| Formula | Symmetry | Case | Method | Remark | Result | lab value |
|---|---|---|---|---|---|---|
| PtCoGeSi | P2$_1$ | +1.2% uniaxial strain along [100] | DFT-PBE | - | density of states within about 0.2 eV of the Fermi level 0.543 states/eV per atom; energy relative to the unstrained cell 0.430 meV/atom; uniaxial stress, positive in tension 0.771 GPa | - |
| SrBa$_2$Si$_6$ | P$\bar{3}$m1 | - | PET-OMAD-S (machine-learned potential) | - | volume 23.9 Å³/atom | - |
| CrNiP | P$\bar{6}$2m | - | DFT-PBEsol | - | density of states within about 0.2 eV of the Fermi level 1.018 states/eV per atom; spin polarisation near the Fermi level 13.50 %; largest spin moment on one atom 0.724 μB | - |
| rock-salt TbAs | - | -1.5% biaxial strain in the (001) plane | DFT-PBEsol | - | density 8.367 g/cm³; mean distance to the nearest neighbour 2.836 Å; shortest distance from Tb to its first shell of neighbours 2.836 Å; longest distance from Tb to its first shell of neighbours 2.885 Å; strain normal to the (001) plane 0.181 % | - |
| Ni$_3$V | I4/mmm | on the lattice of VPd3 | DFT-r2SCAN | doubtful | calculated band gap 0.00 eV | - |
| MgHfSi | P63/mmc | - | MACE-MPA-0 (machine-learned potential) | without LO-TO splitting | highest zone-center phonon frequency 401 cm-1 | - |
| GeHf$_2$N$_4$ | R3m | - | DFT (LDA) | - | volume 11.9 Å³/atom | - |
| Al$_3$B$_3$N$_4$As$_2$ | Cm | - | PET-OMAD-S (machine-learned potential) | without LO-TO splitting | highest zone-center phonon frequency 1357 cm-1 | - |
| Ni$_2$Ge | P6$_3$/mmc | - | DFT-PBE | - | density 8.822 g/cm³; mean distance to the nearest neighbour 2.399 Å; lattice constant a 4.028 Å; lattice constant c 5.092 Å; mean distance from the Ni site to its first shell of neighbours 2.581 Å | a = 3.95, c = 5.04 Å (NiAs type) |
| MoRe$_3$O$_{12}$ | P4/mmm | - | PET-MAD-S 1.6 (machine-learned potential) | - | lowest optical phonon at the zone centre (negative if imaginary) -74.94 cm⁻¹ | - |
| ordered In$_{0.6}$Al$_{0.4}$P$_{0.4}$Sb$_{0.6}$ | Imm2 | - | DFT-r2SCAN | - | calculated band gap 0.47 eV | - |
| Mo$_3$TiN$_4$ | P$\bar{6}$m2 | +2% biaxial strain in the (11-20) plane | DFT-PBE | - | volume 10.3 Å³/atom | - |
| NbWSe4 | Cm | - | rev-vdW-DF2 | - | lattice constant a 12.89 Å; lattice constant b 3.383 Å; lattice constant c 5.855 Å; density 7.798 g/cm³; mean distance to the nearest neighbour 2.558 Å; β of the conventional cell 98.72 ° | - |
| Cd3Sn2CuO6 | P4mm | - | rVV10 | - | formation energy -0.94 eV/atom | - |
| Al$_3$PAs$_2$ | Imm2 | -2% uniaxial strain along [010] | PBEsol+SOC | - | hole mass (harmonic mean over directions) 0.275 m_e | - |
| ordered AlTe$_{0.5}$Se$_{0.375}$S$_{0.125}$ | P3m1 | -2.4% biaxial strain in the (0001) plane | r2SCAN+D3(BJ) | - | lattice constant a 3.797 Å; lattice constant c 34.02 Å; density 3.892 g/cm³; mean distance to the nearest neighbour 2.509 Å; shortest distance from Te to its first shell of neighbours 2.599 Å; longest distance from Te to its first shell of neighbours 2.600 Å | - |
| alpha-CsPbI3 | Pm-3m | - | DFT (LDA) | - | calculated smallest direct gap 0.851 eV | - |
| NaBiV4O12 | P-1 | at 5 GPa | PBE0 | - | calculated band gap 3.19 eV | - |
| pyrite-type CdSe$_2$ | - | +2% biaxial strain in the (001) plane, other dimensions held | DFT-PBEsol | - | mean distance to the nearest neighbour 2.527 Å; shortest distance from Se to its first shell of neighbours 2.389 Å; longest distance from Se to its first shell of neighbours 2.389 Å | - |
| ordered Rb$_{0.4}$K$_{0.6}$Cl | C2/m | -2% biaxial strain in the (001) plane | DFT-PBEsol | - | energy relative to the unstrained cell 3.163 meV/atom; mean in-plane stress, positive in tension -0.729 GPa | - |
| B19 IrW | Pmma | - | LDA (VWN) | - | density of states within about 0.2 eV of the Fermi level 0.626 states/eV per atom; mean Fermi velocity 5.760 10⁵ m/s | - |
| CsCl-type AlNi | - | +1.6% biaxial strain in the (111) plane | DFT-PBEsol | - | lattice constant a 2.886 Å; density 5.919 g/cm³; mean distance to the nearest neighbour 2.461 Å; shortest distance from Al to its first shell of neighbours 2.461 Å; longest distance from Al to its first shell of neighbours 2.512 Å; strain normal to the (111) plane -0.752 % | unstrained AlNi (CsCl type, Pm-3m): a = 2.88 Å (298 K); unstrained AlNi (B2, Pm-3m): density = 5.9 g/cm³ (approximate) |
| Sn$_2$TiS$_6$ | - | 2D slab, +1.5% biaxial strain in its plane | HSE03 | - | calculated smallest direct gap 1.682 eV | - |
| SnGe3 | P3m1 | -1.2% uniaxial strain along [0001] | DFT-PBEsol | - | mean transverse strain 0.248 % | - |